| compound | space group | case | expt. | functional | result |
|---|---|---|---|---|---|
| ZnHgSSe | R3m | - | - | PBE0@PBE | computed VBM–CBM gap 1.90 eV |
| ThS | Fm-3m | (110) surface, 10.0 Å film | - | r2SCAN meta-GGA | D(E) averaged from about 0.2 eV below to about 0.2 eV above EF 0.878 states/eV per atom |
| zinc blende ZnSe(1 1 0) surface | #216 | 6.0 Å thin film | ionisation energy = 6.82 eV ((110) face, photothreshold) | BLYP+D3(BJ) | ionization potential (IP) 5.43 eV |
| rock salt rubidium bromide(0 0 1) surface | #225 | 13.6 Å thin film | - | DFT-LDA | surface energy σ 0.19 J/m2 |